First-principles data

| compound | symmetry | functional | result |
|---|---|---|---|
| Cd2TeS | P3m1 | r²SCAN+rVV10 | density 5.39 g/cm³; energy above competing phases 52 meV/atom; cohesive energy 2.66 eV/atom |
| Lu2B4O9 | P-1 | r²SCAN+rVV10 | density 6.76 g/cm³; energy above competing phases 29 meV/atom; cohesive energy 7.12 eV/atom |
| CuGa₁₅Si₁₆O₄₈ | #157 | DFT (r2SCAN) | density 4.24 g/cm³; energy above competing phases 109 meV/atom; cohesive energy 5.63 eV/atom |
| SeF₄ (selenium tetrafluoride) | #19 | r²SCAN+rVV10 | density 3.54 g/cm³; energy above competing phases -143 meV/atom; cohesive energy 3.08 eV/atom |
| Hf₇ZrO₁₆ | #2 | r²SCAN+rVV10 | density 9.65 g/cm³; energy above competing phases 0 meV/atom; cohesive energy 7.95 eV/atom |
| NbS (niobium monosulfide) | #187 | DFT (PBEsol) | density 6.84 g/cm³; energy above competing phases 24 meV/atom; states at Fermi level 0.62 per eV per atom |
| La₂IrSi₃ | #191 | DFT (r2SCAN) | density 7.06 g/cm³; energy above competing phases -48 meV/atom; cohesive energy 5.82 eV/atom; states at Fermi level 0.33 per eV per atom |
| Cu₂GaAlS₄ | #82 | r²SCAN+rVV10 | density 4.00 g/cm³; energy above competing phases 1 meV/atom; cohesive energy 4.26 eV/atom |